{"compound": "Ag2H2OTe", "space_group": "Pm", "method": "GGA-PBEsol", "average distance from the Te site to its first coordination shell [angstrom]": 1.737}
{"compound": "As2Te3 (diarsenic tritelluride)", "space_group": "C2/m, #12", "method": "PBE+D3(BJ)", "average distance from the Te site to its first coordination shell [angstrom]": 2.885}
{"compound": "SnGeSb4Te8", "space_group": "Cm, #8", "method": "GGA-PBE", "average distance from the Te site to its first coordination shell [angstrom]": 3.074}
{"compound": "SrC2N2Te2", "space_group": "C2/c", "method": "r²SCAN", "average distance from the Te site to its first coordination shell [angstrom]": 2.007}
{"compound": "In6Te7", "space_group": "P21/m, #11", "method": "GGA-PBEsol", "average distance from the Te site to its first coordination shell [angstrom]": 2.991}
{"compound": "KH2PO3Te", "space_group": "Cm, #8", "method": "GGA-PBEsol", "average distance from the Te site to its first coordination shell [angstrom]": 2.372}